First-principles data

At the RPBE on r²SCAN geometries level, a primary knock-on oxygen atom in Al2 O3 (corundum lattice, primary knock-on atom with 4 bonds to Al, 190-atom simulation cell at 0 K, initial velocity along [0.96 -1 0.04 0.74], 29° off the direction of a bond partner, impact parameter 0.8 Å for the O atom 2.6 Å ahead, one run at a recoil energy of 46.9 eV) (remark: not checked against measurements) shows a stored energy E_stored of the displacement damage after structural relaxation of 11.07 eV.
According to RPBE on r²SCAN geometries, a primary knock-on oxygen atom in Hf1 O2 (monoclinic baddeleyite structure, axes a < b < c, β = 99°, bonded to 3 Hf, 192-atom cell at 0 K, kicked about 3° off the line of one of its bonds, away from that neighbour, 33° from pointing at a bonded neighbour, 112° from the c axis, on a line that passes 1.0 Å from the O atom 2.3 Å ahead, one trajectory after a recoil of 29.7 eV) (remark: not checked against measurements) has a stored energy E_stored of the displacement damage after structural relaxation of 4.73 eV.
According to r²SCAN molecular dynamics, a primary knock-on silicon atom in ordered Si0.5Ge0.5 (F-43m) (struck atom coordinated to 4 Ge, 144 atoms per cell, 0 K, momentum transfer along [-1 1 0.2], 43° off the direction to a bonded atom, Si lying 3.9 Å downrange at a lateral offset of 0.5 Å) (remark: not checked against measurements) has a stored energy of the relaxed damage for a recoil energy of 11.9 eV of 7.02 eV.
According to PBEsol on r²SCAN geometries, a primary knock-on nitrogen atom in N4 Si3 (β-phase Si3N4, 56.3 eV primary knock-on atom from a site off the C3 axes, 3-fold coordinated by Si, 182-atom simulation cell at 0 K, launched in the [-0.03 -0.1 0.13 1] direction, 60° from head-on with a bonded neighbour, aimed to miss the Si atom 3.4 Å ahead by 0.3 Å, one run) (remark: not checked against measurements) has a stored energy E_stored of the displacement damage after structural relaxation of 9.85 eV.
At the PBEsol on r²SCAN geometries level, a primary knock-on oxygen atom in Mg1 O1 (Fm-3m) (primary knock-on atom with 6 bonds to Mg, initial kinetic energy 27.1 eV, directed along [-0.73 -0.14 -1], 37° from head-on with a bonded neighbor, aimed 0.6 Å wide of the O atom 2.9 Å ahead, one 184-atom simulation at 0 K) (remark: not checked against measurements) shows a stored energy E_stored of the displacement damage after structural relaxation of 9.31 eV.
According to RPBE on r²SCAN geometries, a recoiling Si atom in SiC (P63mc) (4H polytype, on one of the polytype's inequivalent sites, bonded to 4 C, 192-atom cell at 0 K, kicked along [0.83 -1 0.17 -0.06], 51° from pointing at a bonded neighbour, on a line that passes 0.6 Å from the C atom 3.6 Å ahead, one trajectory after a recoil of 51.4 eV) (remark: not checked against measurements) has a stored energy E_stored of the displacement damage after structural relaxation of 9.87 eV.
According to HSE06 on r²SCAN geometries, a recoiling Al atom in AlN (P63mc) (wurtzite structure, bonded to 4 N, 192-atom cell at 0 K, kicked about 3° off [11-20], 33° from pointing at a bonded neighbour, on a line that passes 0.2 Å from the Al atom 3.1 Å ahead, one trajectory after a recoil of 61.6 eV) (remark: not checked against measurements) has a stored energy E_stored of the displacement damage after structural relaxation of 9.25 eV.
According to r²SCAN molecular dynamics, a primary knock-on silicon atom in O2 Si1 (α-quartz type, PKA coordinated by 4 O, 180-atom supercell, 0 K, recoil direction [0.5 0.5 -1 -0.51], 36° from the direction to a bonded neighbor, impact parameter 0.7 Å with the O atom 3.4 Å ahead) (remark: not checked against measurements) has a stored energy of the relaxed damage for a recoil energy of 39.1 eV of 8.24 eV and a stored energy of the relaxed damage for a recoil energy of 42.8 eV of 14.49 eV.